DFT results

With HSE06-D3(BJ)//r2SCAN+rVV10, we obtain for the etch step (*Si)SiHF2 → *SiH + SiF2(g) (SiF2 leaving) on Si(111), with one H on each top Si atom (1.15 nm² cell) (remark: r2SCAN+rVV10 missed its lab check on barriers) a ΔE‡ of 2.31 eV and a reverse activation barrier relative to the adsorbed products of 0.78 eV. Calculations on the reaction BH3(g) → BH2* + H* (dissociative adsorption) at the two atoms of one dimer (bare Si and bare Si) on clean Si0.25Ge0.75(001)-2×1, strained to the lattice of Si (−3.0%) (2.36 nm² cell) with RPBE//r2SCAN+rVV10 (remark: r2SCAN+rVV10 missed its lab check on barriers; one random arrangement of the alloy) yield a transition-state energy relative to the adsorbed state of 0.09 eV, an apparent activation energy (TS relative to the separated reactants) of -1.44 eV and a reverse activation barrier E_a(rev) of 0.05 eV. Calculations on the reaction O-Hf(NEtMe)3* + N2H4 → O-Hf(NEtMe)2(NHNH2)* + HNEtMe (co-reactant's ligand exchange; following O-H* + Hf(NEtMe)4 → O-Hf(NEtMe)3* + HNEtMe; the grafted Hf is bonded to one O and one OH of the surface) on α-cristobalite SiO2(101) with 4.9 single silanols per nm² (1.63 nm² cell) with r2SCAN+rVV10 (remark: this method missed its lab check on barriers; a barrierless path may exist; a higher saddle may lie on the way; a lower path may exist) yield a transition-state energy relative to the adsorbed state of 1.21 eV and an apparent activation energy (TS relative to the separated reactants) of 0.11 eV. Calculations on the reaction Si-O + HBr → Si-Br + H-O of one molecule with one Si-O bond in organosilicate glass (SiCOH) with 25% of its bridges as Si-CH2-Si (Si32C16O48H32 model) (at the bond with the lowest TS energy found) with rev-vdW-DF2 on r2SCAN+rVV10 geometries (remark: barely checked against measurements; the glass is a bond-switching model; probably about 0.2 eV too low, to judge by coupled cluster on molecules; the attacked bond doesn't fully break) yield an activation energy E_a from the lowest-energy pre-reaction state at the bond of 1.00 eV. Calculations on the reaction W(CO)6 → W(CO)5* + CO* (dissociative adsorption) on clean Cu(111) (in-plane supercell area 0.88 nm²) with r2SCAN+rVV10 (remark: this method missed its lab check on barriers; a barrierless path may exist) yield a transition-state energy relative to the adsorbed state of 0.01 eV, an apparent activation energy (TS relative to the separated reactants) of -0.51 eV, a reverse activation barrier E_a(rev) of 1.31 eV and an overall barrier height, largest energy difference between any state and a later, higher one of 0.01 eV. With r2SCAN+rVV10, we obtain for the reaction OH* + iPrOH → OiPr* + H2O (iPrOH = isopropanol) on a-Al2O3 with an OH site density of 7.2 sites/nm² (in-plane cell area 1.11 nm²) (remark: this method missed its lab check on barriers; one patch of a glass that a learned potential made; the slab has a lower form) a ΔE‡ (from the adsorbed state) of 1.00 eV and an apparent barrier (transition state vs. separated reactants) of -0.24 eV. Calculations on the reaction O-H* + Hf(OtBu)4 → O-Hf(OtBu)3* + tBuOH (Hf(OtBu)4 = tetrakis(tert-butoxo)hafnium) at a full inhibitor layer of aniline (bound by aniline + OH* → C6H6N* + H2O; 4.2 per nm²), less one molecule per cell, on amorphous HfO2 with 6.7 OH per nm² (1.19 nm² cell) with ωB97M-V//r2SCAN+rVV10 (remark: not checked against measurements; a surface atom is drawn up, over an unknown barrier; an unconfirmed saddle; crowded by its periodic images; one patch of a glass that a learned potential made) yield a ΔE‡ (from the adsorbed state) of 1.62 eV. With r2SCAN+rVV10, we obtain for the reaction Si2H6(g) → SiH3* + SiH3* (dissociative adsorption) at the two atoms of one dimer (bare Ge and bare Ge) on otherwise H-covered Si(001)-2×1 (2.36 nm² cell) (remark: this method missed its lab check on barriers) a transition-state energy relative to the adsorbed state of 0.82 eV, an apparent activation energy (TS relative to the separated reactants) of 0.39 eV, a reverse activation barrier E_a(rev) of 2.64 eV and an overall barrier height, largest energy difference between any state and a later, higher one of 0.82 eV. Calculations on the reaction Ru(tmm)(CO)3 → Ru(CO)3* + tmm* (Ru(tmm)(CO)3 = tricarbonyl(trimethylenemethane)ruthenium) on non-crystalline RuO2 skin on Ru(0001) carrying 3.8 OH groups per nm² (native oxide of ruthenium, modelled) (in-plane cell area 1.57 nm²) with optB88-vdW//r2SCAN+rVV10 (remark: r2SCAN+rVV10 missed its lab check on barriers; includes a change of the surface's moments; its electronic state is in doubt; one patch of a glass that a learned potential made; the adsorbed molecule has a nearly broken bond) yield a ΔE‡ (from the adsorbed state) of 1.62 eV. With ωB97M-V//r2SCAN+rVV10, we obtain for the reaction O-H* + MoO2Cl2 → O-MoOCl2(OH)* on a-Ta2O5 with an OH site density of 4.7 sites/nm² (in-plane cell area 1.27 nm²) (remark: r2SCAN+rVV10 missed its lab check on barriers; a lower path may exist; a proton moves first, over the path's highest saddle; includes a surface proton's move; one patch of a glass that a learned potential made; other bonds change too; the slab has a lower form) a ΔE‡ (from the adsorbed state) of 0.26 eV. With rev-vdW-DF2//r2SCAN+rVV10, we obtain for the reaction InMe3 → C3H8In* + H* (by C-H scission, with the H going to the surface's N; InMe3 = trimethylindium) on bare TiN(100) (1.16 nm² cell) (remark: r2SCAN+rVV10 missed its lab check on barriers) a ΔE‡ (from the adsorbed state) of 1.25 eV and an apparent barrier (transition state vs. separated reactants) of 0.12 eV. Calculations on the reaction O-H* + BCl3 → O-BCl2* + HCl on a-Si2N2O with mixed termination (1.7 NH2 + 3.4 OH + 3.4 NH per nm²) (in-plane cell area 1.18 nm²) with rev-vdW-DF2//r2SCAN+rVV10 (remark: r2SCAN+rVV10 missed its lab check on barriers; a lower path may exist; a proton moves first, over the path's highest saddle; includes a surface proton's move; its edge-sharing tetrahedra may be unusually reactive; one patch of a glass that a learned potential made; the slab has a lower form) yield a ΔE‡ (from the adsorbed state) of 0.26 eV. Calculations on the etch step HCl(g) → Cl (on 1 Cu) + H (on 1 O) (HCl splitting its H-Cl bond, starting over Cu and O) on bare (111) surface of Cu2O (A_cell = 1.24 nm²) with r2SCAN+rVV10 (remark: not checked against measurements; no saddle was found; the surface is metastable, as it has a lower form) yield an E_act (measured from the beginning of the reaction pathway) of 0.00 eV. With r2SCAN on r2SCAN+rVV10 geometries, we obtain for the reaction Si-C + HF → Si-F + H-C of one molecule with one Si-C bond in hydrogenated amorphous silicon carbonitride (SiCN:H) with 21% H (modelled as Si46N32C26H28) (at the bond with the lowest transition state found) (remark: barely checked against measurements; the glass is a bond-switching model; this glass's gap and easiest reactions may be those of defects; probably about 0.2 eV too low, to judge by coupled cluster on molecules) an activation energy E_a from the lowest-energy pre-reaction state at the bond of 0.29 eV. Calculations on the reaction SiHCl3(g) → SiHCl2* + Cl* (dissociative adsorption) at the two atoms of one dimer (bare Ge and bare Ge) on H-precovered Ge0.875Sn0.125(001)-(2×1), reaction site excepted, under −1.9% epitaxial strain to match Ge (in-plane supercell area 2.56 nm²) with rev-vdW-DF2//r2SCAN+rVV10 (remark: r2SCAN+rVV10 missed its lab check on barriers; a barrierless path may exist; one random arrangement of the alloy) yield a transition-state energy relative to the adsorbed state of 0.51 eV, an apparent activation energy (TS relative to the separated reactants) of 0.16 eV, a reverse activation barrier E_a(rev) of 1.35 eV and an overall barrier height, largest energy difference between any state and a later, higher one of 0.51 eV. With RPBE//r2SCAN+rVV10, we obtain for the etch step *WI3 + *I → WI4(g) (the W is an adatom, and takes I from the terrace) on (110) surface of tungsten carrying 0.9 I per nm² on the terrace (1.13 nm² slab cell) (remark: not checked against measurements; a lower path may exist; no saddle was found; the initial surface has a lower form; the open-shell product is less sure) a ΔE‡ of 5.30 eV. With optB88-vdW//r2SCAN+rVV10, we obtain for the reaction SiMe2(NMe2)2 → SiMe2(NMe2)* + NMe2* (SiMe2(NMe2)2 = bis(dimethylamino)dimethylsilane) on clean Ru(0001) (in-plane cell area 1.01 nm²) (remark: r2SCAN+rVV10 missed its lab check on barriers) a ΔE‡ (from the adsorbed state) of 0.73 eV and an apparent barrier (transition state vs. separated reactants) of -0.93 eV. With r2SCAN+rVV10, we obtain for the etch step (*N)2(*NH)SiCl + HF(g) + HF(g) → (*N)2(*NH)SiF + HCl(g) + HF(g) (HF replacing Cl, with a second HF as the proton's relay) on β-Si3N4(0001) with 6.0 × 10¹⁴ Cl/cm² and 6.0 × 10¹⁴ NH/cm² (A_cell = 1.50 nm²) (remark: this method missed its lab check on barriers) an intrinsic activation barrier (referenced to the adsorbed reactants) of 1.56 eV, an E(TS) − E(separated reactants) of 0.95 eV and an E_a,rev (from adsorbed products) of 2.08 eV. With RPBE//r2SCAN+rVV10, we obtain for the etch step *NbO + *F → NbOF(g) (the Nb is an adatom, and takes F from the terrace) on (110) surface of niobium carrying 0.8 F per nm² on the terrace (1.23 nm² slab cell) (remark: not checked against measurements; its electronic state is in doubt) a ΔE‡ of 0.74 eV and a reverse activation barrier relative to the adsorbed products of 0.69 eV. With rev-vdW-DF2//r2SCAN+rVV10, we obtain for the etch step *MoF + *F → MoF2(g) (the Mo is an adatom, and takes F from the terrace) on (110) surface of molybdenum carrying 0.9 F per nm² on the terrace (1.12 nm² slab cell) (remark: not checked against measurements; a higher saddle may lie on the way) a ΔE‡ of 0.62 eV and a reverse activation barrier relative to the adsorbed products of 0.24 eV. Calculations on the etch step CH3Cl(g) → CH3 (on 1 Ge) + Cl (on 1 Ge) (CH3Cl breaking its C-Cl bond) on dimer-reconstructed clean (100) surface of germanium, p(2×2) with buckled dimers (1.28 nm² slab cell) with r2SCAN+rVV10 (remark: not checked against measurements) yield a ΔE‡ relative to the adsorbed state of 0.29 eV, an energy of the transition state relative to the isolated reactants of -0.27 eV, a barrier height for the reverse reaction of 2.11 eV and a maximum energy climb along the reaction path, from any state to a later one of 0.29 eV. Calculations on the reaction SiH4(g) → SiH3* + H* (dissociative adsorption) at the two atoms of one dimer (bare Si and bare Si) on clean Si(001)-2×1 with a single Sn atom at the nearest non-bonded equivalent surface site (in-plane supercell area 2.36 nm²) with rev-vdW-DF2//r2SCAN+rVV10 (remark: r2SCAN+rVV10 missed its lab check on barriers) yield a transition-state energy relative to the adsorbed state of 0.31 eV, an apparent activation energy (TS relative to the separated reactants) of -0.01 eV, a reverse activation barrier E_a(rev) of 1.98 eV and an overall barrier height, largest energy difference between any state and a later, higher one of 0.31 eV.